rhombohedral GdInSe₂ in R-3m, #166 by DFT-r2SCAN -> maximum local moment m_max 7.00 Bohr magnetons, spontaneous magnetization 0.00 T, min(E_non-FM) − EFM -3 meV per magnetic atom
Ag2CdGeTe2S2 in C2 by DFT-r2SCAN -> net magnetic moment μ 0.00 μB per atom
BaSrMgSb2 in Cmc21 by r2SCAN+rVV10 -> mean atomic volume 35.4 A^3/atom
GaSiO3 in P-31m by DFT-HSE06 -> computed band gap Eg 5.25 eV
monoclinic Co₃Al₂B₂ in P2/m, #10 by DFT-r2SCAN -> density 6.19 g/cm³, energy relative to the most stable decomposition products 19 meV/atom, cohesive energy per atom 5.19 eV per atom, density of states at the Fermi energy 0.32 per eV per atom
ScGaN2 in Pmc21 by DFT-r2SCAN -> mean atomic volume 12.8 A^3/atom
Nb5AlSn2 in I4/mcm, (211) surface by DFT-r2SCAN -> vacuum work function 3.82 eV
monoclinic Ga₂AlAsTe₃ in Cm, #8 by a calculation of effective masses (r2SCAN on HSE06's structure, without spin-orbit coupling) -> splitting between the top two valence bands at the VBM 0.74 eV
Pd6Ag2S in Fm-3m by Boltzmann equation in r2SCAN -> wave-like tunneling fraction of the lattice thermal conductivity at 300 K calculated with r2SCAN 17.72 %, mean fractional phonon linewidth ⟨Γ/ω⟩ at T = 300 K from r²SCAN 4.4 %
CuNb2O6 in Pbcn by r2SCAN+U with independent particles and r2SCAN+U's gap -> spread of the absorption onset energy E_onset between polarisations 0.09 eV, ion-clamped dielectric constant within the independent-particle approximation (IPA) 5.80, α(589 nm) 0.00 per μm, theoretical maximum solar cell efficiency for a film 30 nm thick 2.62 %
tetragonal AgIn₃Sb₂Te₂ in P-4m2, #115 by r2SCAN+rVV10, harmonic -> one-dimensional root-mean-square displacement of tellurium at 298 K from dispersion-corrected r2SCAN 0.1341 Å
(101)-oriented monoclinic Ca₂Cu₇Al₃ surface in P2/m, #10 by DFT-r2SCAN -> surface energy per unit area 1.24 J m-2
InCr(BO3)2 in R-3, (01-12) surface by r2SCAN+U -> surface energy per unit area 1.23 J m-2
tetragonal MgBeSe₂ in I-42d, #122 by DFT-HSE06 -> computed minimum direct energy gap 3.65 eV, computed E_gap with SO coupling 3.52 eV
LaAgOTe in P4/nmm by DFT-r2SCAN -> shear modulus G 33 GPa, modulus of elasticity 85 GPa
rhombohedral AuInTe₂ in R-3m, #166 by r2SCAN+rVV10 -> mean atomic volume 26.2 A^3/atom
triclinic NaCa₃MgFeSi₄O₁₄ in P1, #1 by r2SCAN+U -> mean atomic volume 12.8 A^3/atom
orthorhombic SrNiIn₄ in Cmcm, #63 by DFT-PBEsol -> mean atomic volume 22.8 A^3/atom
rhombohedral Sc₃Hf₅N₈ in R-3m, #166 by DFT-r2SCAN -> shear modulus G 187 GPa, modulus of elasticity 451 GPa
TmTa2Fe9 in R-3m by DFT-r2SCAN (remark: 4f moments left out) -> maximum local moment m_max 2.66 Bohr magnetons, spontaneous magnetization 1.30 T, magnitude of the spin polarization at the Fermi level 7 %, min(E_non-FM) − EFM 124 meV per magnetic atom
tetragonal BaZnPF in P4/nmm, #129 by HSE06 with spin-orbit coupling where it matters, over all directions -> average electron effective mass 0.26 m0
tetragonal CuHg₂InSe₄ in I-4, #82 by DFT-HSE06 -> net magnetic moment μ 0.00 μB per atom
(001)-oriented orthorhombic Zr₄CN surface in Imma, #74 by DFT-r2SCAN -> surface energy per unit area 1.74 J m-2
orthorhombic Ca₂MgPd₂ in Immm, #71, wavelength: 633, thickness: 10 by DFT-PBEsol -> average 400–700 nm optical absorption per particle volume for a small spherical nanoparticle in water 31.9 μm² per μm³, average 700–1350 nm optical absorption per particle volume for a small spherical nanoparticle in water 6.7 μm² per μm³, average interband ε2 from 800 to 2500 nm 26.2
monoclinic CuTa₂Te₄ in Pm, #6 by vdW-DF3-opt2 -> mean atomic volume 24.2 A^3/atom
(010)-oriented orthorhombic Bi₂Al₄O₉ surface in Pbam, #55 by DFT-r2SCAN -> VBM depth below vacuum 5.88 eV
hexagonal caesium tetrafluoroaluminate in P-62m, #189 by r2SCAN+rVV10 -> ΔEf -3.71 eV per atom
orthorhombic NaLi₂AsO₄ in Pmn2₁, #31 by G₀W₀@r2SCAN -> G0W0 electron lifetime at 15 eV above the CBM 6.02 fs
tetragonal MnGa₃ in P4₂/mnm, #136 by DFT-r2SCAN -> bulk elastic modulus 81 GPa
orthorhombic MgPt₃O₆ in Cmmm, #65 by DFT-HSE06 -> phonon thermal conductivity along a at 300 K from the BTE with HSE06 force constants 33.62 W m⁻¹ K⁻¹, lattice thermal conductivity along the b axis at 300 K from the Boltzmann transport equation with HSE06 23.59 W m⁻¹ K⁻¹, c-axis κl at T = 300 K obtained by solving the BTE at the HSE06 level 44.28 W m⁻¹ K⁻¹, κ-weighted median phonon MFP (HSE06, BTE, 300 K) 129.1 nm, average isotopically pure lattice thermal conductivity at 300 K (BTE, HSE06) 34.28 W m⁻¹ K⁻¹, τ_4ph⁻¹/τ_tot⁻¹ for heat-carrying phonons at T = 300 K (HSE06, Boltzmann equation) 7.7 %
Y3VO6 in R-3 by Boltzmann equation in r2SCAN+U -> relative contribution of phonon coherences to the lattice thermal conductivity at 300 K (BTE, r2SCAN+U) 13.78 %, mean fractional phonon linewidth ⟨Γ/ω⟩ at T = 300 K from r²SCAN+U 2.8 %
cubic Hf₃SiO₈ in P-43m, #215 by r2SCAN+rVV10 -> largest longitudinal-mode acousto-optic figure of merit 0.22 10⁻¹⁵ s³/kg, maximum Brillouin figure of merit n⁷p²/(ρv) 4.0 10⁻⁹ m² s/kg, mean refractive index change per unit pressure -0.31 10⁻³ per GPa, max. stress optical coefficient (SOC) 1.93 per TPa